DFT results

crystal, system, method, remark, electron affinity (EA) [eV]
As4S3Te3, sheet, LDA, doubtful, 4.92
SnInScTe4, sheet, HSE06, doubtful, 4.69
Ge2Bi2Se5, sheet, HSE12s, -, 4.88
Sb2Te3, sheet, PBEsol, -, 4.12
WMoS3Se, "sheet, uniaxial strain of -2% in the sheet plane, transverse to the shortest primitive vector", HISS, doubtful, 4.12
InSbSiTe4, sheet, PBEsol, doubtful, 4.36
WCrO6, "sheet, on the lattice of WMoO6", r²SCAN, doubtful, 8.55
SnS2, sheet, PBEsol, -, 5.20